r2SCAN+rVV10//rev-vdW-DF2 gives C adatom on the Rh(111) surface with an initial O areal density of 13.9 nm⁻² (1.01 nm² cell) (remark: the same calculation in rev-vdW-DF2 missed its lab check on clean surfaces; an adsorbed atom has sunk below the surface; the slab's lower magnetic state isn't used) a reaction energy of formation from gaseous CH4 and gaseous H2 of 1.96 eV and a change in E_ads with respect to the pristine surface (positive = less strongly bound) of 0.56 eV.
RPBE on rescaled rev-vdW-DF2 geometries gives Cu in place of one Ru atom 2.3 Å below the stepped Ru(10-15) surface (remark: the same calculation in rev-vdW-DF2 missed its lab check on pure metals) an E_sub (Cu replacing Ru, solid Cu and Ru as references) of 0.73 eV and an E_segr from a like site at 3.9 Å depth to this site (negative if exothermic) of -0.06 eV.
HSE06 predicts that an O vacancy in amorphous In-Ga-Zn oxide (In:Ga:Zn = 2:3:1) (174-atom sample no. 4, Fermi level at the conduction band minimum, against ½O2) (remark: a learned potential made the glass; not checked against measurements) has a formation energy at the most stable site in charge state 0 of 2.57 eV.
r2SCAN gives an In atom (bonded to 6 O at 2.08 to 2.63 Å) in In-Ga-Zn oxide (amorphous, 10:1:1 metal atomic ratio) (defect-free, quenched sample 2) (remark: such values missed their lab check, which had only other elements; a learned potential made the glass) a ¹¹⁵In quadrupolar coupling constant C_Q of -202 MHz and a quadrupolar asymmetry of 0.57.
optB88-vdW//r2SCAN+rVV10 gives an inhibitor layer of diethyl sulfide (bound by Et2S → Et2S*) on a-HfO2 (6.7 OH/nm²) (1.19 nm² cell) (remark: r2SCAN+rVV10 missed its lab check on layers' densities and losses; one patch of a glass that a learned potential made; this layer may not form) a reaction energy per molecule for raising the grafting density from 0 to 0.8 nm⁻² of -1.27 eV, a reaction energy per molecule for raising the grafting density from 0.8 to 1.7 nm⁻² of -0.78 eV and a reaction energy per molecule for raising the grafting density from 1.7 to 2.5 nm⁻² of -0.91 eV.
PBEsol gives Ga-substituted Al0.67Sc0.33N in the rocksalt structure (Ga cation-site fraction 8.33%) (stress-free, one quasi-random Al28Sc16Ga4N48 cell) (remark: the same calculation in HSE06 missed its lab check) a computed E_g (counting any defect levels) of 1.3 eV.
r2SCAN predicts that substitutional N on the O site plus added H near the a-SiO2/a-InGaZnO4 heterointerface (interface model 2) (1.8 Å into the amorphous SiO2 from interface 1) (remark: one site in one model; this method missed its lab check) has a length of the N-H bond, charge 0 of 1.017 Å, a N-H stretch harmonic vibrational frequency in the 0 charge state of 3485 cm⁻¹, an anharmonic N–H stretching frequency, charge state 0 of 3339 cm⁻¹, a harmonic ω(N-D) at charge state 0 of 2547 cm⁻¹ and an anharmonically corrected N-D stretch wavenumber for charge state 0 of 2468 cm⁻¹.
HSE06 on r2SCAN+rVV10 geometries gives Hf0.5Zr0.5O2:Ca (Pca2₁, 3.12% cation-site substitution, 1.56% of O sites vacant for charge balance) ((001) film at -2% biaxial strain, one quasi-random Zr16Hf15CaO63 cell, lowest unconstrained path found for polarization reversal in 32 formula units) a computed E_g (at the transition state) of 5.3 eV.